{"compound": "InP", "system": "O_P center, charge +1", "method": "r²SCAN", "remark": "such values missed their lab check, which had only other elements; one k-point can split like atoms by about 0.3 eV", "initial-state chemical shift of the In 3d binding energy with respect to the defect-free host, averaged over 4 atoms located 2.3 Å from the center of the defect [eV]": 0.92, "initial-state chemical shift of the P 2p binding energy with respect to the defect-free host, averaged over 11 atoms located 4.1 Å from the center of the defect [eV]": 0.28}
{"compound": "bixbyite In2O3", "space_group": "Ia-3", "system": "Ga on In's site next to interstitial H, charge +1, on the In site with 6 O at 2.13 to 2.23 Å", "method": "r²SCAN", "remark": "such values missed their lab check, which had only other elements", "ΔEB(In 3d) w.r.t. perfect bulk (initial-state approx., 1 atom, 2.3 Å from defect center) [eV]": 0.57, "In 3d binding energy shift from the defect-free crystal in the initial-state approximation, for one atom 2.4 Å from the defect centre (lower value of 2 site types at this distance) [eV]": 0.39, "initial-state ΔEB(In 3d) w.r.t. perfect crystal (one atom at r = 2.4 Å from defect center, higher-valued of 2 site types at this r) [eV]": 0.51, "ΔEB(In 3d) w.r.t. perfect bulk (initial-state approx., 1 atom, 3.8 Å from defect center) [eV]": 0.44, "initial-state chemical shift of the In 3d binding energy with respect to the defect-free host, averaged over 2 atoms located 4.5 Å from the center of the defect [eV]": 0.29}
{"compound": "InGaZnO4", "space_group": "P2/m", "system": "W on In's site next to interstitial O, Ga and Zn ordered in rows, charge +1, on the In site with 6 O at 2.17 to 2.23 Å", "method": "r²SCAN", "remark": "such values missed their lab check, which had only other elements", "initial-state chemical shift of the In 3d binding energy with respect to the defect-free host, averaged over 2 atoms located 2.6 Å from the center of the defect [eV]": 0.77, "ΔEB(Zn 2p) w.r.t. perfect bulk (initial-state approx., 1 atom, 3.0 Å from defect center) [eV]": 0.37, "ΔEB(Zn 2p) w.r.t. perfect bulk (initial-state approx., 1 atom, 3.1 Å from defect center) [eV]": 0.38, "ΔEB(Ga 2p) w.r.t. perfect bulk (initial-state approx., 1 atom, 3.9 Å from defect center) [eV]": 0.18}